Relaxed structures from a DFT study of these cases:
- an N dangling bond (backed by two Ga and one Al) with added F near the interface of Si3N4 on the polar faces of Al0.25Ga0.75N
- an N dangling bond (backed by two Ga and one Al) near the interface of Si3N4 on the polar faces of Al0.25Ga0.75N

They can include metastable forms and reference structures, such as a clean host or a free molecule. Learned potentials proposed many of the starting structures, and made any amorphous part.

A periodic cell (Al20FGa55H20N146Si50, charge -1, net moment 1 μB), relaxed in r2SCAN:
292
Lattice="11.4786 0 0 -0.4415 11.4701 0 -0.3003 -0.2072 23.7841" pbc="T T T"
N 7.779 10.078 0.314
N 10.291 1.175 0.379
N 0.042 6.613 0.518
N 6.825 2.178 0.702
N 9.151 4.389 0.671
N 3.771 2.747 0.839
N 0.728 3.525 0.824
N 6.055 5.109 0.75
N 2.137 8.904 0.849
N 10.624 9.647 0.818
N 4.255 11.112 0.801
N 8.342 7.335 0.915
N 5.21 8.073 0.874
N 1.637 0.405 0.952
N 3.084 5.822 0.951
Ga 8.64 2.489 1.208
Al 9.253 10.939 1.216
Al 0.398 1.671 1.318
Ga 10.103 7.833 1.313
Ga 6.319 0.545 1.426
Ga 5.585 3.338 1.415
Ga 10.918 4.863 1.384
Ga 7.838 5.622 1.417
Al 4.743 6.318 1.437
Ga 1.768 7.06 1.369
Ga 7.032 8.596 1.351
Al 0.851 10.18 1.435
Ga 3.315 0.935 1.468
Ga 2.526 4.125 1.451
Ga 3.904 9.346 1.512
F 8.255 0.44 1.641
N 0.335 1.755 3.249
N 8.759 2.523 3.239
N 9.276 10.865 3.224
N 10.946 4.841 3.301
N 10.127 7.834 3.3
N 6.929 8.667 3.326
N 0.874 10.08 3.341
N 6.452 0.233 3.351
N 3.46 0.981 3.406
N 5.617 3.358 3.374
N 2.546 4.073 3.404
N 7.801 5.541 3.37
N 4.811 6.356 3.364
N 1.724 7.118 3.372
N 3.88 9.336 3.429
Ga 1.653 0.451 3.919
Ga 10.066 1.212 3.89
Ga 6.968 2.042 3.923
Ga 9.176 4.291 3.934
Al 3.031 5.844 3.914
Ga 8.316 7.37 3.875
Ga 10.56 9.623 3.934
Ga 7.45 10.454 3.892
Ga 3.869 2.779 3.999
Ga 0.774 3.515 3.951
Al 6.073 5.086 3.973
Ga -0.043 6.6 3.986
Al 5.227 8.111 3.972
Al 2.131 8.855 4.001
Ga 4.304 11.155 4.045
N 2.99 5.851 5.848
N 1.678 0.464 5.897
N 10.081 1.229 5.867
N 6.968 1.969 5.895
N 3.878 2.761 5.941
N 0.761 3.544 5.915
N 9.241 4.306 5.896
N 6.091 5.057 5.861
N -0.037 6.554 5.945
N 8.32 7.377 5.857
N 5.192 8.144 5.866
N 2.159 8.852 5.905
N 10.537 9.649 5.894
N 7.406 10.47 5.875
N 4.35 11.138 5.993
Al 6.537 0.219 6.512
Ga 0.363 1.739 6.544
Ga 8.751 2.503 6.491
Ga 5.655 3.274 6.528
Ga 2.552 4.061 6.519
Al 10.969 4.802 6.514
Ga 7.866 5.579 6.466
Ga 4.766 6.338 6.503
Al 1.71 7.097 6.489
Ga 10.094 7.87 6.506
Ga 6.977 8.657 6.471
Al 3.89 9.368 6.515
Ga 0.824 10.146 6.549
Ga 9.198 10.917 6.51
Ga 3.436 0.972 6.564
N 6.531 0.218 8.423
N 8.749 2.504 8.443
N 10.984 4.791 8.416
N 7.82 5.562 8.416
N 1.719 7.098 8.382
N 6.941 8.631 8.429
N 3.919 9.331 8.41
N 3.414 1.005 8.53
N 0.407 1.701 8.524
N 5.624 3.29 8.491
N 2.602 4.012 8.485
N 4.821 6.324 8.47
N 10.095 7.909 8.46
N 0.842 10.192 8.526
N 9.202 10.916 8.476
Ga 9.187 4.316 9.014
Al 6.102 5.04 9.04
Ga -0.049 6.606 9.017
Ga 8.306 7.364 9.004
Al 5.221 8.096 9.022
Ga 10.077 1.235 9.096
Ga 6.974 2 9.081
Al 3.891 2.761 9.099
Ga 0.833 3.518 9.126
Ga 3.017 5.819 9.086
Ga 2.151 8.859 9.108
Ga 7.422 10.411 9.071
Ga 4.306 11.137 9.059
Al 1.709 0.455 9.165
Ga 10.549 9.692 9.172
N 9.186 4.315 10.944
N 6.125 5.005 10.94
N -0.022 6.646 10.945
N 8.338 7.383 10.918
N 5.211 8.091 10.913
N 10.062 1.296 11.046
N 3.899 2.765 11
N 2.965 5.845 11.038
N 7.426 10.412 11.038
N 4.263 11.051 11.005
N 1.681 0.454 11.091
N 7.035 1.98 11.058
N 0.815 3.496 11.131
N 2.18 8.807 11.079
N 10.553 9.754 11.202
Ga 10.961 4.868 11.516
Ga 6.463 0.167 11.595
Al 0.345 1.706 11.647
Al 8.781 2.58 11.57
Ga 5.667 3.23 11.624
Ga 7.857 5.625 11.582
Ga 4.783 6.278 11.56
Ga 10.092 7.902 11.601
Ga 6.982 8.599 11.563
Al 3.928 9.269 11.606
Ga 3.471 0.968 11.708
Al 1.667 7.072 11.671
Ga 9.127 11.024 11.748
Ga 2.604 4.059 11.78
Ga 0.94 10.116 11.862
H 0.218 1.504 13.224
H 3.705 1.113 13.284
N 6.103 0.004 13.432
N 8.938 2.943 13.379
N 10.79 5.2 13.444
N 8.074 5.776 13.502
N 5.015 6.119 13.461
N 1.394 7.147 13.545
N 9.988 7.819 13.499
N 6.982 8.293 13.454
N 4.061 8.694 13.56
N 5.585 3.139 13.724
N 2.966 4.276 13.652
N 9.023 -0.011 13.803
N 1.576 9.823 13.811
H 6.561 3.387 13.931
H -0.017 4.533 13.859
Si 9.146 4.565 13.929
Si 8.391 7.424 14.02
H 4.256 9.63 13.955
Si -0.215 6.839 14.111
Si 5.496 7.628 14.059
Si 4.568 4.657 14.21
H 0.458 2.646 14.278
Si 2.385 8.337 14.318
H 9.328 10.968 14.35
Si 5.62 1.339 14.464
Si 6.962 11.171 14.502
Si 8.845 1.715 14.558
N 0.563 3.388 14.984
Si 2.186 3.893 15.113
Si 0.897 10.594 15.106
N 7.273 1.381 15.155
N 1.531 0.796 15.368
N 10.671 10.639 15.525
N 9.211 4.313 15.595
N 3.383 2.729 15.698
N 8.46 7.866 15.733
N 4.674 0.459 15.782
N 10.108 1.83 15.752
N 5.699 7.668 15.772
N 6.602 10.183 15.824
N 4.721 4.83 15.942
N -0.379 6.784 15.861
Si 10.629 3.45 16.011
N 2.811 8.038 16.007
Si -0.096 0.797 16.133
Si 3.032 1.168 16.134
H 9.064 5.108 16.204
N 1.962 5.245 16.241
Si 7.039 8.599 16.356
Si 9.812 7.578 16.748
N 1.28 10.008 16.743
Si 4.554 3.336 16.833
Si 4.373 7.928 16.76
Si 5.282 10.863 16.819
H 6.45 2.062 16.959
Si 0.508 5.74 16.996
Si 3.454 5.386 17.055
Si -0.371 10.188 17.149
N 4.237 9.573 17.392
N 11.083 4.194 17.454
Si 2.505 9.16 17.456
N 5.705 2.361 17.593
H 6.824 6.009 17.625
N 2.596 1.339 17.777
N 10.303 8.903 17.794
N -0.142 0.305 17.852
N 9.405 6.414 17.927
N 3.504 3.992 18.045
N 4.062 6.693 17.956
N 6.838 0.103 18.102
N 7.06 8.775 18.079
H 2.03 0.61 18.182
H 8.767 2.115 18.433
N 0.612 6.737 18.429
Si 7.922 5.958 18.601
Si 2.703 2.711 18.787
Si 10.061 3.867 18.894
Si 7.342 10.35 18.875
Si 5.872 1.274 19.044
N 9.639 2.186 18.953
N 8.355 4.406 19.175
Si 10.577 6.491 19.21
N 2.094 8.841 19.187
Si 10.366 0.673 19.276
N 8.985 10.663 19.36
Si 10.095 9.285 19.497
Si 4.281 6.262 19.682
Si 6.51 8.124 19.656
N 1.354 3.022 19.825
Si 1.607 7.257 19.789
N 4.984 -0.109 19.857
N 3.892 2.241 19.921
N 10.947 4.953 19.907
N 5.424 4.868 20.003
N 2.568 5.849 20.12
N 7.485 6.793 20.067
N 9.883 7.746 20.157
N 4.891 7.895 20.165
N 2.132 0.312 20.338
N 6.431 2.454 20.259
Si 7.113 4.041 20.292
N 6.693 9.709 20.353
Si 1.695 10.054 20.436
Si 1.144 4.641 20.461
N -0.049 9.873 20.462
Si 4.91 3.341 20.628
Si 3.763 0.703 20.662
Si 4.801 9.714 20.718
Si 1.121 1.588 20.894
N 10.991 0.948 20.962
H -0.408 10.704 20.955
Si 8.703 7.205 21.265
H 7.778 0.754 21.366
N 0.698 7.346 21.396
H 0.158 8.211 21.366
N 3.076 9.866 21.546
N 8.386 0.253 22.018
N 7.333 4.338 22.026
N 0.79 4.807 22.169
N 9.575 5.957 22.171
N 8.139 8.516 22.212
N 4.023 0.937 22.341
N 10.092 3.03 22.35
N 4.476 3.645 22.26
H 5.428 6.136 22.336
N 5.415 10.095 22.338
Si 7.185 10.053 22.256
Si 9.799 1.236 22.395
N 1.643 2.277 22.391
Si -0.15 6.212 22.495
Si 8.943 4.372 22.691
Si 5.743 4.769 22.788
Si 3.959 10.815 22.832
Si 3.388 2.416 22.904
Si 0.341 3.335 22.881
H 8.166 8.092 23.156
H 4.876 7.918 23.637
H 1.907 8.685 23.611
H 10.352 9.428 23.579

A periodic cell (Al20FGa55H20N146Si50, charge -1, net moment 1 μB), relaxed in r2SCAN:
292
Lattice="11.4786 0 0 -0.4415 11.4701 0 -0.3003 -0.2072 23.7841" pbc="T T T"
N 0.022 6.617 0.537
N 10.111 1.257 0.665
N 9.152 4.398 0.704
N 6.954 1.997 0.805
N 3.801 2.712 0.837
N 6.06 5.021 0.772
N 4.256 11.081 0.792
N 0.745 3.512 0.851
N 8.289 7.373 0.915
N 5.203 8.038 0.913
N 2.09 8.904 0.868
N 10.535 9.657 0.916
N 1.598 0.429 1.04
N 3.075 5.806 0.965
N 7.466 10.426 1.032
Ga 8.712 2.494 1.288
Ga 10.06 7.827 1.345
Ga 6.528 0.268 1.367
Al 0.352 1.689 1.422
Ga 5.659 3.194 1.412
Ga 10.93 4.858 1.402
Ga 7.83 5.634 1.419
Ga 1.757 7.048 1.383
Al 9.242 10.989 1.36
Ga 3.328 0.903 1.471
Ga 2.55 4.095 1.464
Al 4.743 6.266 1.453
Ga 6.995 8.595 1.475
Ga 3.877 9.324 1.509
Al 0.805 10.188 1.467
N 0.332 1.764 3.333
N 8.751 2.52 3.303
N 10.944 4.841 3.323
N 10.097 7.835 3.332
N 9.2 10.93 3.283
N 6.507 0.202 3.35
N 3.475 0.959 3.414
N 5.629 3.321 3.373
N 2.553 4.056 3.419
N 7.797 5.533 3.379
N 4.803 6.327 3.38
N 1.716 7.11 3.387
N 6.914 8.624 3.433
N 3.87 9.319 3.434
N 0.842 10.075 3.373
Ga 1.663 0.448 3.935
Ga 6.967 2.01 3.93
Al 3.024 5.828 3.926
Ga 8.304 7.341 3.934
Ga 10.062 1.248 3.964
Ga 3.879 2.758 4.004
Ga 0.782 3.527 3.988
Ga 9.171 4.293 3.96
Al 6.071 5.055 3.976
Ga -0.054 6.604 4.004
Al 5.199 8.079 4.006
Al 2.116 8.851 4.014
Ga 10.525 9.634 3.95
Ga 7.423 10.425 3.964
Ga 4.33 11.141 4.031
N 1.677 0.459 5.916
N 10.076 1.227 5.922
N 6.962 1.952 5.913
N 3.875 2.751 5.949
N 0.758 3.547 5.946
N 9.236 4.303 5.92
N 6.086 5.04 5.869
N 2.981 5.842 5.86
N 8.313 7.362 5.901
N 5.174 8.127 5.895
N 2.149 8.848 5.917
N 10.518 9.651 5.907
N 7.399 10.455 5.929
N -0.046 6.553 5.962
N 4.354 11.127 5.992
Al 6.529 0.21 6.537
Ga 8.738 2.501 6.516
Ga 5.651 3.258 6.538
Ga 2.552 4.053 6.534
Al 10.964 4.802 6.536
Ga 7.856 5.564 6.491
Ga 4.758 6.319 6.518
Al 1.704 7.091 6.501
Ga 10.088 7.868 6.528
Ga 6.962 8.64 6.498
Al 3.88 9.363 6.526
Ga 9.188 10.913 6.548
Ga 3.438 0.961 6.569
Ga 0.367 1.737 6.567
Ga 0.814 10.143 6.558
N 6.521 0.213 8.444
N 10.978 4.789 8.434
N 7.811 5.555 8.436
N 1.714 7.093 8.393
N 3.911 9.328 8.42
N 3.41 0.999 8.538
N 0.405 1.699 8.544
N 8.741 2.502 8.464
N 5.617 3.284 8.502
N 2.599 4.006 8.498
N 4.814 6.316 8.483
N 10.091 7.907 8.479
N 6.932 8.624 8.451
N 0.834 10.189 8.537
N 9.197 10.912 8.505
Ga 9.182 4.314 9.029
Ga -0.054 6.603 9.031
Ga 8.301 7.359 9.017
Al 5.212 8.09 9.031
Ga 10.073 1.234 9.112
Ga 6.965 1.996 9.094
Al 3.886 2.755 9.109
Ga 0.829 3.516 9.14
Al 6.095 5.033 9.052
Ga 3.01 5.814 9.096
Ga 2.143 8.855 9.115
Ga 7.413 10.405 9.086
Ga 4.297 11.132 9.073
Al 1.705 0.452 9.176
Ga 10.545 9.689 9.191
N 6.119 5.001 10.949
N 8.334 7.381 10.93
N 5.204 8.089 10.92
N 3.892 2.763 11.01
N 9.182 4.316 10.955
N 2.958 5.842 11.045
N -0.027 6.644 10.957
N 7.421 10.409 11.05
N 4.254 11.047 11.016
N 1.677 0.453 11.104
N 10.057 1.296 11.059
N 7.027 1.977 11.067
N 0.809 3.496 11.143
N 2.174 8.801 11.084
N 10.549 9.752 11.216
Ga 10.956 4.867 11.528
Ga 6.457 0.164 11.597
Al 8.773 2.581 11.573
Ga 5.661 3.228 11.63
Ga 7.85 5.622 11.589
Ga 4.777 6.277 11.559
Ga 10.088 7.9 11.61
Ga 6.976 8.597 11.568
Al 3.92 9.266 11.612
Ga 3.466 0.967 11.719
Al 0.34 1.707 11.657
Al 1.661 7.069 11.68
Ga 2.598 4.059 11.788
Ga 9.121 11.024 11.757
Ga 0.938 10.113 11.867
H 0.211 1.519 13.235
H 3.715 1.123 13.294
N 6.095 0.006 13.431
N 8.922 2.951 13.377
N 10.783 5.201 13.456
N 8.066 5.775 13.508
N 5.014 6.12 13.454
N 9.985 7.817 13.506
N 6.98 8.293 13.459
N 1.389 7.143 13.554
N 4.06 8.69 13.561
N 5.582 3.143 13.725
N 2.96 4.288 13.658
N 9.017 -0.008 13.797
N 1.592 9.819 13.801
H 6.557 3.392 13.93
H -0.022 4.536 13.87
Si 9.138 4.566 13.937
Si 8.388 7.42 14.021
H 4.253 9.627 13.956
Si -0.22 6.839 14.123
Si 5.492 7.627 14.053
Si 4.565 4.664 14.206
H 0.463 2.664 14.284
Si 2.385 8.332 14.318
H 9.327 10.972 14.343
Si 5.615 1.344 14.457
Si 8.84 1.72 14.549
Si 6.959 11.178 14.495
N 0.568 3.397 14.999
N 7.269 1.384 15.149
Si 2.187 3.91 15.124
Si 0.911 10.595 15.089
N 1.545 0.799 15.339
N 10.682 10.638 15.48
N 9.2 4.312 15.604
N 10.114 1.84 15.719
N 3.39 2.748 15.7
N 8.454 7.856 15.732
N 4.668 0.471 15.774
N 5.689 7.667 15.765
N 6.596 10.186 15.812
N 4.727 4.85 15.932
N -0.385 6.791 15.874
Si 10.627 3.458 16.017
N 2.806 8.036 16.009
Si -0.091 0.802 16.082
Si 3.031 1.184 16.123
H 9.051 5.111 16.206
N 1.963 5.257 16.261
Si 7.032 8.598 16.329
N 1.275 10.012 16.732
Si 4.575 3.355 16.821
Si 9.802 7.581 16.758
Si 4.369 7.936 16.757
Si 5.27 10.872 16.801
H 6.464 2.068 16.946
Si 0.505 5.756 17.012
Si 3.466 5.399 17.053
Si -0.381 10.202 17.118
Si 2.499 9.167 17.449
N 4.231 9.583 17.38
N 11.079 4.225 17.452
N 5.726 2.382 17.579
H 6.807 6.047 17.686
N -0.151 0.324 17.787
N 2.584 1.361 17.761
N 10.288 8.922 17.779
N 3.542 4.011 18.045
N 9.394 6.441 17.962
N 4.072 6.704 17.96
N 7.057 8.781 18.048
N 6.811 0.119 18.073
H 2 0.643 18.163
H 8.741 2.177 18.229
N 0.596 6.756 18.451
Si 7.916 5.989 18.65
N 9.584 2.223 18.795
Si 2.739 2.728 18.77
Si 7.353 10.379 18.795
Si 10.043 3.89 18.875
Si 5.853 1.296 19.041
Si 10.347 0.745 19.183
N 8.353 4.441 19.21
N 2.112 8.85 19.185
Si 10.565 6.511 19.252
N 8.974 10.704 19.324
Si 10.088 9.319 19.476
Si 6.499 8.133 19.609
Si 4.277 6.265 19.685
N 1.431 3.07 19.823
Si 1.604 7.275 19.797
N 4.985 -0.134 19.855
N 3.959 2.216 19.866
N 10.942 4.952 19.916
N 5.429 4.886 20.026
N 2.569 5.874 20.132
N 7.476 6.842 20.111
N 4.889 7.917 20.149
N 9.861 7.793 20.19
N 2.152 0.329 20.331
N 6.44 2.458 20.263
Si 7.129 4.027 20.317
N 6.694 9.729 20.265
N -0.039 9.912 20.391
Si 1.694 10.076 20.414
Si 1.15 4.656 20.474
Si 4.921 3.346 20.623
Si 3.778 0.703 20.654
Si 4.74 9.696 20.697
N 10.981 1.092 20.756
Si 1.111 1.618 20.832
H -0.401 10.731 20.894
Si 8.686 7.26 21.322
N 0.681 7.351 21.404
H 0.139 8.215 21.374
N 3.083 9.856 21.549
Si 7.16 10.091 21.922
N 8.346 0.211 22.133
N 7.343 4.303 22.053
H 7.569 0.869 22.244
N 0.77 4.798 22.184
N 9.554 5.963 22.191
N 4.049 0.93 22.331
N 4.473 3.624 22.256
N 8.103 8.634 22.257
N 5.456 10.096 22.316
N 1.639 2.257 22.374
N 10.122 2.937 22.437
H 5.445 6.112 22.383
Si 9.909 1.035 22.474
Si -0.165 6.209 22.513
Si 8.959 4.321 22.722
F 10.391 11.148 22.688
Si 5.747 4.732 22.81
Si 3.976 10.809 22.836
Si 3.38 2.393 22.904
Si 0.347 3.307 22.902
H 8.063 8.265 23.224
H 1.854 8.691 23.63
H 4.918 7.882 23.676
H 10.263 9.497 23.681

A periodic cell (Al20FGa55H20N146Si50), relaxed in r2SCAN:
292
Lattice="11.4786 0 0 -0.4415 11.4701 0 -0.3003 -0.2072 23.7841" pbc="T T T"
N 10.231 1.218 0.482
N 0.052 6.642 0.527
N 9.181 4.416 0.681
N 7.01 1.978 0.785
N 3.846 2.715 0.827
N 0.766 3.538 0.836
N 6.107 5.035 0.767
N 2.162 8.905 0.849
N 10.605 9.687 0.833
N 4.345 11.077 0.761
N 3.123 5.818 0.944
N 8.328 7.406 0.903
N 1.661 0.418 0.955
N 5.293 8.059 0.961
Ga 8.757 2.517 1.26
Ga 10.103 7.848 1.33
N 7.585 10.463 1.339
Ga 3.387 0.898 1.443
Al 0.442 1.701 1.355
Ga 5.709 3.207 1.394
Ga 10.959 4.888 1.396
Ga 7.87 5.655 1.421
Ga 1.802 7.054 1.37
Al 0.881 10.186 1.435
Al 9.382 11.019 1.375
Ga 6.531 0.32 1.498
Ga 2.599 4.109 1.452
Al 4.786 6.278 1.459
Ga 3.941 9.334 1.511
Ga 7.06 8.527 1.657
N 0.376 1.763 3.273
N 8.804 2.518 3.264
N 10.979 4.853 3.311
N 10.135 7.854 3.318
N 0.884 10.085 3.34
N 9.26 10.951 3.279
N 6.53 0.224 3.429
N 3.509 0.959 3.389
N 5.676 3.326 3.356
N 2.592 4.061 3.401
N 7.839 5.543 3.377
N 4.837 6.333 3.384
N 1.755 7.117 3.372
N 3.914 9.328 3.437
N 6.957 8.607 3.555
Ga 1.701 0.454 3.929
Al 3.057 5.833 3.928
Ga 10.118 1.264 3.967
Ga 7.011 2.034 3.96
Ga 3.919 2.761 3.991
Ga 0.82 3.529 3.966
Ga 9.212 4.297 3.953
Al 6.107 5.062 3.977
Ga -0.013 6.615 3.997
Ga 8.365 7.329 3.992
Al 5.221 8.077 4.049
Al 2.155 8.858 4.007
Ga 10.575 9.642 3.958
Ga 7.466 10.436 4.009
Ga 4.346 11.146 4.064
N 1.706 0.466 5.901
N 10.111 1.236 5.913
N 7 1.967 5.923
N 3.907 2.754 5.934
N 0.787 3.548 5.923
N 9.267 4.302 5.907
N 6.117 5.045 5.866
N 3.009 5.845 5.855
N 8.356 7.357 5.935
N 5.192 8.13 5.924
N 2.175 8.855 5.908
N 10.552 9.656 5.905
N -0.015 6.559 5.951
N 7.436 10.464 5.952
N 4.376 11.132 6.009
Al 6.557 0.22 6.549
Ga 8.775 2.507 6.528
Ga 5.678 3.267 6.545
Ga 2.58 4.054 6.527
Al 10.995 4.804 6.528
Ga 7.886 5.557 6.505
Ga 4.783 6.317 6.529
Al 1.733 7.096 6.5
Ga 10.129 7.873 6.545
Ga 6.99 8.64 6.51
Al 3.9 9.368 6.544
Ga 3.463 0.971 6.576
Ga 0.4 1.744 6.569
Ga 0.846 10.15 6.563
Ga 9.227 10.922 6.559
N 6.543 0.219 8.45
N 11.001 4.791 8.424
N 7.834 5.553 8.441
N 1.735 7.098 8.388
N 3.928 9.332 8.429
N 3.429 1.006 8.536
N 0.427 1.702 8.539
N 8.766 2.504 8.467
N 5.637 3.286 8.501
N 2.619 4.008 8.489
N 4.835 6.314 8.486
N 10.117 7.913 8.485
N 6.953 8.627 8.456
N 0.857 10.196 8.534
N 9.222 10.918 8.508
Ga 9.208 4.314 9.036
Ga -0.03 6.603 9.032
Ga 8.323 7.361 9.018
Al 5.23 8.091 9.034
Ga 10.096 1.238 9.12
Ga 6.988 2.001 9.101
Al 3.905 2.76 9.111
Ga 0.849 3.519 9.139
Al 6.115 5.033 9.057
Ga 3.028 5.816 9.094
Ga 2.16 8.858 9.121
Ga 7.436 10.409 9.089
Ga 4.315 11.138 9.074
Al 1.727 0.457 9.181
Ga 10.569 9.695 9.198
N 6.133 5.002 10.949
N 8.347 7.382 10.926
N 5.213 8.088 10.919
N 3.907 2.766 11.009
N 9.198 4.313 10.957
N 2.968 5.842 11.039
N -0.013 6.642 10.953
N 4.264 11.051 11.012
N 1.695 0.458 11.107
N 10.074 1.297 11.063
N 7.043 1.981 11.071
N 0.821 3.496 11.137
N 2.183 8.806 11.085
N 7.435 10.412 11.05
N 10.563 9.757 11.215
Ga 10.97 4.867 11.529
Ga 6.469 0.167 11.591
Al 8.789 2.579 11.582
Ga 5.675 3.232 11.636
Ga 7.864 5.622 11.582
Ga 4.786 6.273 11.555
Ga 10.102 7.902 11.601
Ga 6.986 8.597 11.562
Al 3.931 9.268 11.609
Ga 3.484 0.972 11.717
Al 0.355 1.709 11.661
Al 1.672 7.07 11.676
Ga 2.606 4.059 11.781
Ga 9.134 11.026 11.761
Ga 0.947 10.117 11.87
H 0.226 1.509 13.237
H 3.756 1.139 13.3
N 6.086 0 13.419
N 8.937 2.946 13.388
N 6.974 8.283 13.448
N 10.789 5.202 13.453
N 8.07 5.771 13.498
N 5.003 6.109 13.451
N 1.39 7.151 13.546
N 9.988 7.819 13.493
N 4.054 8.693 13.555
N 5.572 3.144 13.725
N 2.949 4.275 13.652
N 9.013 -0.002 13.804
N 1.573 9.832 13.809
H 6.544 3.391 13.949
H -0.021 4.535 13.873
Si 9.142 4.566 13.933
H 4.259 9.627 13.95
Si 8.39 7.416 14
Si 5.484 7.618 14.038
Si -0.218 6.841 14.109
Si 4.551 4.655 14.206
H 0.434 2.647 14.282
Si 2.379 8.343 14.309
Si 5.584 1.337 14.436
H 9.312 10.973 14.356
Si 6.948 11.184 14.483
Si 8.826 1.721 14.565
N 0.543 3.384 14.994
N 7.245 1.384 15.14
Si 2.165 3.894 15.109
Si 0.888 10.605 15.098
N 1.516 0.806 15.366
N 10.661 10.648 15.519
N 9.195 4.319 15.601
N 3.363 2.735 15.698
N 5.68 7.651 15.749
N 8.455 7.859 15.705
N 4.644 0.456 15.767
N 10.084 1.834 15.766
N 6.577 10.175 15.784
N 4.702 4.835 15.938
N -0.391 6.79 15.86
Si 10.609 3.454 16.018
N 2.797 8.044 15.998
Si -0.109 0.808 16.125
Si 3.012 1.176 16.137
H 9.047 5.117 16.205
N 1.94 5.252 16.231
Si 7.025 8.588 16.287
Si 9.795 7.581 16.734
Si 4.361 7.925 16.739
N 1.274 10.023 16.737
Si 4.528 3.344 16.83
Si 5.257 10.859 16.773
H 6.414 2.067 16.908
Si 3.431 5.392 17.038
Si 0.492 5.748 16.991
Si -0.377 10.196 17.137
Si 2.495 9.162 17.437
N 4.235 9.568 17.382
N 11.069 4.205 17.459
N 5.688 2.366 17.567
H 6.798 6.018 17.641
N -0.154 0.311 17.85
N 2.573 1.361 17.78
N 10.289 8.912 17.779
N 9.384 6.426 17.922
N 4.039 6.697 17.939
N 6.847 0.114 18.028
N 3.479 4.006 18.043
N 7.074 8.764 17.999
H 2.018 0.624 18.187
N 0.595 6.744 18.428
H 8.743 2.131 18.485
Si 7.907 5.965 18.605
Si 7.37 10.357 18.732
Si 2.649 2.74 18.783
Si 10.054 3.879 18.895
Si 5.9 1.272 18.988
N 9.636 2.2 18.968
N 8.341 4.413 19.177
Si 10.556 6.505 19.201
N 2.08 8.852 19.169
Si 10.356 0.682 19.265
N 8.975 10.672 19.351
Si 10.09 9.292 19.474
Si 6.49 8.13 19.56
N 4.919 -0.062 19.742
Si 4.258 6.267 19.656
N 1.27 3.032 19.811
Si 1.591 7.269 19.782
N 10.913 4.977 19.919
N 3.777 2.317 19.982
N 5.411 4.897 20.004
N 2.55 5.86 20.117
N 7.469 6.832 20.062
N 9.874 7.763 20.147
N 4.875 7.925 20.095
N 6.377 2.466 20.218
N 6.676 9.738 20.172
N 2.102 0.327 20.334
Si 7.099 4.03 20.284
N -0.067 9.883 20.445
Si 1.668 10.07 20.41
Si 1.107 4.656 20.459
Si 3.737 0.745 20.62
Si 4.879 3.369 20.608
Si 4.688 9.729 20.574
Si 1.106 1.605 20.9
N 10.97 0.934 20.992
H -0.425 10.705 20.951
Si 8.686 7.262 21.258
N 0.687 7.367 21.396
H 0.148 8.233 21.36
N 3.057 9.869 21.497
Si 7.148 10.133 21.811
N 8.355 0.285 22.041
N 7.345 4.315 22.022
N 8.146 8.672 22.121
N 5.41 10.185 22.097
N 0.769 4.83 22.172
N 9.55 6.008 22.189
N 4.031 0.935 22.305
N 4.51 3.643 22.268
Si 9.805 1.256 22.372
N 1.653 2.297 22.389
N 10.104 3.034 22.378
H 5.463 6.139 22.383
H 7.586 0.821 22.47
Si -0.161 6.244 22.497
Si 8.95 4.396 22.693
Si 5.766 4.756 22.8
Si 3.989 10.82 22.778
Si 3.415 2.414 22.889
Si 0.366 3.356 22.896
H 8.115 8.356 23.097
H 1.933 8.685 23.611
H 10.324 9.494 23.594
H 5.072 7.909 23.727
F 6.838 9.911 23.718
